Calculated properties

transition-state theory on RPBE//r²SCAN+rVV10 predicts that the reaction O-Co(iPr-amd)* + N2H4 → O-Co(NHNH2)* + HiPr-amd (co-reactant's ligand exchange; following O-H* + Co(iPr-amd)2 → O-Co(iPr-amd)* + HiPr-amd; the grafted Co is bonded to one O and one OH of the surface; iPr-amd = N,N'-diisopropylacetamidinato) on hydroxylated α-cristobalite SiO2(101) with 4.9 single silanols per nm² (1.63 nm² cell) (remark: r2SCAN+rVV10 missed its lab check on barriers; the products lie above the transition state; the reference surface isn't in its lowest form; the reference surface relaxed to a lower form) has a log10 of the rate constant of crossing the barrier in s⁻¹ (from the adsorbed state, 100 °C) of 11.0, a log10 of the rate constant of crossing the barrier in s⁻¹ (from the adsorbed state, 200 °C) of 11.4, a log10 of the rate constant of crossing the barrier in s⁻¹ (from the adsorbed state, 300 °C) of 11.6 and a log10 of the rate constant of crossing the barrier in s⁻¹ (from the adsorbed state, 400 °C) of 11.8.